Within PBEsol on r2SCAN+rVV10 geometries, an unsupported (100) nanosheet of 7 cation layers taken from cubic rock-salt MgO (Fm-3m) (3×3 cell, bare, doped with 1 Sr for Mg per 79 Å² cell, dopants in the second cation layer) (remark: not checked against measurements) is found to have a solution energy (taking up rock-salt SrO and giving off rock-salt MgO) of 2.500 eV per Sr and a vacuum-level step change ΔΔE_vac (doped minus undoped, dopant side minus opposite side) of 0.04 eV. a freestanding (001)-oriented antipolar Pbca ZrO₂ thin film with a thickness of 6 cation layers (indexed on a 10.1 × 5.3 × 5.1 Å cell, bare, doped with 1 Sr for Zr and 1 O vacancy per 53 Å² cell, dopants in the middle layers) was studied in PBEsol on r2SCAN+rVV10 geometries (remark: not checked against measurements; the doped film is only metastable; includes a rearrangement of a face), where its doping reaction energy (reactant: rock-salt SrO, by-product: monoclinic ZrO₂) equals 0.599 eV per Sr and its size of the change in the vacuum-level discontinuity caused by doping equals 0.28 eV.